Simulation summary

Task: estimate the RPBE//r2SCAN+rVV10 result for the etch step Cl2(g) → 2 Cl (each on 1 Ir) (Cl2 breaking its Cl-Cl bond) on IrO2(110) at zero adsorbate coverage (periodic surface cell, 1.20 nm² in area) (remark: not checked against measurements; the saddle may be that of another motion).
Answer: intrinsic activation energy (relative to the adsorbed reactant) 0.08 eV and ΔE_TS (relative to the separated reactants) -0.65 eV

Task: estimate the ωB97M-V//ωB97X-D3(BJ) result for the gas-phase dissociative ionization e⁻ + CoCp(CO) → Co(CO)⁺ + Cp + 2 e⁻ (remark: not checked against measurements; unsure, as CCSD(T) disagrees).
Answer: thermodynamic threshold energy at 0 K 10.43 eV

Task: estimate the DFT-r2SCAN result for an O atom (neighbours Zn at 1.99 Å (which has 4 O), Zn at 2.00 Å (4 O), In at 2.06 Å (5 O), In at 2.12 Å (5 O); 2.47 Å from the defect) at an O vacancy holding two H (charge +1; as two H on metals; the missing O was bonded to 3 In and 1 Zn; nearest metals In at 2.2 Å, In at 2.2 Å, In at 2.5 Å, Zn at 2.6 Å and In at 3.3 Å) in amorphous indium zinc oxide with an atomic In:Zn ratio of 2:1 (remark: a learned potential made the glass; the structure isn't a minimum in HSE06; this form is never the stable one in HSE06).
Answer: ¹⁷O isotropic hyperfine coupling constant -26.3 MHz, ¹⁷O hyperfine tensor eigenvalue closest to zero -6.9 MHz, ¹⁷O hyperfine coupling A_yy (intermediate-magnitude principal value) -7.3 MHz and oxygen-17 principal hyperfine parameter A of largest magnitude -64.7 MHz

Task: estimate the optB86b-vdW on r2SCAN geometries result for Co migration by the interstitial mechanism in Ta (P42/mnm) (remark: not checked against measurements).
Answer: highest saddle-point energy along the Co diffusion path relative to bulk Co 2.27 eV

Task: estimate the r2SCAN + SOC + Boltzmann transport with a constant mean free path result for dizirconium silicide (I4/mcm) (crystal structure from r2SCAN) (remark: the same calculation in r2SCAN missed its lab check; so anisotropic that a polycrystal's value can lie far from the mean).
Answer: 295 K Hall concentration (unsigned, from the mean Hall coefficient) 2.17 ×10²² cm⁻³ and Hall mobility per nanometre of carrier mean free path (T = 295 K) 1.49 cm² V⁻¹ s⁻¹

Task: estimate the DD-PBE0 on HSE06 geometries result for an arsenic–fluorine defect pair (As_Si–F_O) in α-quartz silica (P3_221) (charge -1, spin 1/2, about C1 symmetry, nucleus: Si with 4 O at 1.60 to 1.63 Å, 3.0 Å from the atom with the most spin) (remark: this charge is never the stable one; the isotropic part lacks core polarization).
Answer: Si-29 contact hyperfine constant -9.91 MHz and axial spin-dipolar term b of the ²⁹Si A-tensor (A∥ = a_iso + 2b) -0.96 MHz

Q: What does DFT-r2SCAN give for an O atom (bonded to 1 In and 3 Ga; 2.81 Å from the defect) at an O vacancy (charge 0; the missing O was bonded to 1 In, 1 Ga and 1 Zn; nearest metals Ga at 1.8 Å, In at 2.1 Å, Zn at 2.4 Å, Ga at 2.8 Å and Ga at 3.2 Å) in amorphous InGaZnO4 (remark: not checked against measurements; a learned potential made the glass; it may ionize in a larger cell; with the core hole its sign may differ)?
A: The ΔE_B(O 1s, initial state) with respect to the pristine-film O average is 0.21 eV and the initial-state O 1s core-level shift (CLS) from the same atom's binding energy in the pristine structure is 0.01 eV.

Task: estimate the binary-encounter-Bethe (BEB) theory on Hartree-Fock orbitals with an ωB97M-V threshold result for gaseous SiCl2(OH)2 (name: dichlorodihydroxysilane) (remark: not checked against measurements).
Answer: ionization rate constant K_iz for Maxwellian electrons at T_e = 2 eV 1.1e-16 m³/s, ionization rate constant K_iz for Maxwellian electrons at T_e = 3 eV 1.2e-15 m³/s, ionization rate constant K_iz for Maxwellian electrons at T_e = 5 eV 1.1e-14 m³/s and ionization rate constant K_iz for Maxwellian electrons at T_e = 10 eV 6.6e-14 m³/s

Task: estimate the r2SCAN molecular dynamics result for one impact of a neutral 15 eV Ar atom on clean Si(100) (p(2×2), buckled dimers) (incident along the normal, aimed at a point 0.1 Å from the middle of the widest gap between the top atoms, on a line that passes 2.00 Å from Si 1.4 Å below the top and 0.10 Å from Si 2.7 Å below the top, slab at 0 K, depths below the host's highest atom, negative above it) (remark: one trajectory, not a mean).
Answer: E_kin,slab(t = 87.7 fs) 6.57 eV, E_kin,slab(t = 212.7 fs) 4.91 eV, E_kin,slab(t = 338.7 fs) 3.19 eV, E_kin,slab(t = 464.7 fs) 2.67 eV, E_kin,slab(t = 587.7 fs) 3.10 eV and E_kin,slab(t = 629.7 fs) 4.16 eV

Q: What does scalar-relativistic Hartree-Fock give for a single gas-phase pair of neutral Tc and Bi atoms (lowest state found, E(AB) − E(A) − E(B)) (remark: not checked against measurements; lacks spin-orbit coupling, which matters here)?
A: The pair interaction energy at an interatomic distance of 2 Å is 6.545 eV, the pair interaction energy at an interatomic distance of 2.2 Å is 2.743 eV and the pair interaction energy at an interatomic distance of 2.4 Å is 1.036 eV.

Task: estimate the ωB97M-V/SMD//B3LYP-D4 with no outer waters result for aqueous-phase [Pt(C2O4)(H2O)2] (square planar, singlet, ligand bound by 2 carboxyl O; ligand, in any protonation state: oxalate).
Answer: IAO partial charge of Pt 0.92 e, intrinsic atomic orbital charge on the oxalate ligand -1.35 e, average IAO charge per water ligand 0.22 e and most positive IAO partial charge among the hydrogen atoms 0.453 e

Task: estimate the vdW-DF2 result for CF2 on TiN(111) covered by a full layer of O at the positions the next N atoms would take (coverage 1.08 × 10¹⁴ cm⁻², molecular state) (remark: not checked against measurements; an idealized termination).
Answer: ΔE_ads (negative means binding) -0.33 eV

Q: What does HSE06 on r2SCAN geometries give for an added Ni atom in a-Al2O3 (E_F halfway between the valence and conduction band edges) (remark: not checked against measurements; a learned potential made the glass)?
A: The thermodynamically stable charge state is 2 e.

Task: estimate the rev-vdW-DF2 result for CH3OH* on Ir(211) (remark: this method missed its lab check on binding energies).
Answer: ΔG_ads (harmonic approximation, 200 °C, 10 Pa) 0.27 eV, ΔG_ads (harmonic approximation, 300 °C, 10 Pa) 0.51 eV and ΔG_ads (harmonic approximation, 400 °C, 10 Pa) 0.74 eV

Task: estimate the DFT-r2SCAN result for Sc-substituted m-phase ZrO2 (P21/c) with a Sc cation fraction of 6.25% and a compensating O-vacancy fraction of 1.56% (lattice-matched to the polar phase's (111) plane under +3% biaxial strain, own minimum-energy orientation, cation disorder from a single Zr30Sc2O63 SQS) (remark: not checked against measurements; the polar phase is strongly distorted).
Answer: total energy difference with respect to the Pca2_1 ferroelectric film -38.7 meV per formula unit

Task: estimate the DFT-HSE06 result for Ir on Pd's site in free-standing monolayer PdSe2 (pentagonal).
Answer: favoured charge state q for E_F in the middle of the gap 0.00 e, upper end of the range of stable charges 0.00 e and most negative stable charge state -1 e